DFT results

crystal & symmetry & theory & result \\
\hline
La$_2$Rh$_3$PdGe$_4$ & #115 & r2SCAN & 4d-projected electron count per Pd site in the occupied bands 9.2; Pd 4d-band center vs. E$_F$ (occupied states) -3.68 eV; 4s-projected electron count per Ge site in the occupied bands 1.4; Ge 4s-band center vs. E$_F$ (occupied states) -9.02 eV; 4p-projected electron count per Ge site in the occupied bands 2.7; Ge 4p-band center vs. E$_F$ (occupied states) -3.29 eV \\
MgZr$_2$TaN$_4$ & #10 & r2SCAN & 4d-projected electron count per Zr site in the occupied bands 2.4; Zr 4d-band center vs. E$_F$ (occupied states) -4.50 eV; 5d-projected electron count per Ta site in the occupied bands 3.1; Ta 5d-band center vs. E$_F$ (occupied states) -4.70 eV; 2p-projected electron count per N site in the occupied bands 4.3; N 2p-band center vs. E$_F$ (occupied states) -5.25 eV \\
Mn$_3$(PO$_4$)$_2$ & #2 & r²SCAN+U & 3d-projected electron count per Mn site in the occupied bands 5.2; DOS-weighted average of E − E$_{VBM}$ over occupied Mn 3d states -2.38 eV; 3p-projected electron count per P site in the occupied bands 1.0; DOS-weighted average of E − E$_{VBM}$ over occupied P 3p states -6.29 eV; 2p-projected electron count per O site in the occupied bands 5.1; DOS-weighted average of E − E$_{VBM}$ over occupied O 2p states -4.06 eV \\
NiMnTeS & R3m & r²SCAN+rVV10 & 3d-projected electron count per Ni site in the occupied bands 8.8; Ni 3d-band center vs. E$_F$ (occupied states) -2.25 eV; 3d-projected electron count per Mn site in the occupied bands 5.4; Mn 3d-band center vs. E$_F$ (occupied states) -3.15 eV; 5s-projected electron count per Te site in the occupied bands 1.9; Te 5s-band center vs. E$_F$ (occupied states) -11.59 eV \\
K$_2$Pd(NO$_3$)$_4$ & #14 & r2SCAN & 2p-projected electron count per O site in the occupied bands 4.5; DOS-weighted average of E − E$_{VBM}$ over occupied O 2p states -4.02 eV \\
AcPdGa & #187 & r2SCAN & 4s-projected electron count per Ga site in the occupied bands 1.2; Ga 4s-band center vs. E$_F$ (occupied states) -6.34 eV; 4p-projected electron count per Ga site in the occupied bands 2.1; Ga 4p-band center vs. E$_F$ (occupied states) -2.14 eV \\
La$_2$NiP$_2$ & #194 & r2SCAN & 5d-projected electron count per La site in the occupied bands 2.0; 4f-projected electron count per La site in the occupied bands 0.2; La 4f-band center vs. E$_F$ (occupied states) -1.75 eV; 3d-projected electron count per Ni site in the occupied bands 8.9; Ni 3d-band center vs. E$_F$ (occupied states) -1.56 eV; 3p-projected electron count per P site in the occupied bands 3.9 \\
AgAu$_4$Zn$_4$ & #87 & r2SCAN & 4d-projected electron count per Ag site in the occupied bands 9.9; Ag 4d-band center vs. E$_F$ (occupied states) -4.94 eV; 5d-projected electron count per Au site in the occupied bands 9.8; Au 5d-band center vs. E$_F$ (occupied states) -4.90 eV; 3d-projected electron count per Zn site in the occupied bands 10; Zn 3d-band center vs. E$_F$ (occupied states) -7.84 eV \\
(H$_3$O)$_2$SnCl$_6$·8H$_2$O & #14 & r²SCAN+rVV10 & 1s-projected electron count per H site in the occupied bands 0.4; DOS-weighted average of E − E$_{VBM}$ over occupied H 1s states -6.77 eV; 3p-projected electron count per Cl site in the occupied bands 5.5; DOS-weighted average of E − E$_{VBM}$ over occupied Cl 3p states -1.06 eV \\
RhTcGdSi2 & I-4m2, No. 119 & r2SCAN & 4d-projected electron count per Rh site in the occupied bands 8.4; Rh 4d-band center vs. E$_F$ (occupied states) -3.11 eV; 3p-projected electron count per Si site in the occupied bands 2.8; Si 3p-band center vs. E$_F$ (occupied states) -3.55 eV \\
K3Bi2(PO4)3 & C2/c & r2SCAN & 3p-projected electron count per K site in the occupied bands 6.0; DOS-weighted average of E − E$_{VBM}$ over occupied K 3p states -11.54 eV; 6s-projected electron count per Bi site in the occupied bands 1.8; DOS-weighted average of E − E$_{VBM}$ over occupied Bi 6s states -7.94 eV; 6p-projected electron count per Bi site in the occupied bands 1.2; DOS-weighted average of E − E$_{VBM}$ over occupied Bi 6p states -4.42 eV \\
Sr$_6$BiSe$_4$ & #63 & r²SCAN+rVV10 & 6s-projected electron count per Bi site in the occupied bands 1.8; Bi 6s-band center vs. E$_F$ (occupied states) -10.70 eV; 6p-projected electron count per Bi site in the occupied bands 4.9; Bi 6p-band center vs. E$_F$ (occupied states) -2.16 eV; 4p-projected electron count per Se site in the occupied bands 5.4; Se 4p-band center vs. E$_F$ (occupied states) -3.99 eV \\
La$_2$Mg$_2$Ni$_{15}$ & #166 & r2SCAN & 5d-projected electron count per La site in the occupied bands 2.6; La 5d-band center vs. E$_F$ (occupied states) -2.85 eV; 4f-projected electron count per La site in the occupied bands 0.3; La 4f-band center vs. E$_F$ (occupied states) -1.82 eV; 3d-projected electron count per Ni site in the occupied bands 8.9; Ni 3d-band center vs. E$_F$ (occupied states) -1.94 eV \\
C$_{12}$H$_{14}$ClN$_3$ & #2 & r²SCAN+rVV10 & 2p-projected electron count per C site in the occupied bands 2.8; DOS-weighted average of E − E$_{VBM}$ over occupied C 2p states -5.91 eV; 1s-projected electron count per H site in the occupied bands 0.7; DOS-weighted average of E − E$_{VBM}$ over occupied H 1s states -6.35 eV; 2p-projected electron count per N site in the occupied bands 3.2; DOS-weighted average of E − E$_{VBM}$ over occupied N 2p states -4.85 eV \\
Th$_2$OsAg & #11 & r2SCAN & 6d-projected electron count per Th site in the occupied bands 2.8; Th 6d-band center vs. E$_F$ (occupied states) -2.29 eV; 5f-projected electron count per Th site in the occupied bands 0.5; Th 5f-band center vs. E$_F$ (occupied states) -1.86 eV; 5d-projected electron count per Os site in the occupied bands 7.0; Os 5d-band center vs. E$_F$ (occupied states) -2.28 eV \\
Cs$_3$AgMg$_2$Cl$_8$ & #164 & r²SCAN+rVV10 & 5p-projected electron count per Cs site in the occupied bands 6.0; DOS-weighted average of E − E$_{VBM}$ over occupied Cs 5p states -6.60 eV; 4d-projected electron count per Ag site in the occupied bands 9.9; DOS-weighted average of E − E$_{VBM}$ over occupied Ag 4d states -1.30 eV; 3p-projected electron count per Cl site in the occupied bands 5.8; DOS-weighted average of E − E$_{VBM}$ over occupied Cl 3p states -1.79 eV \\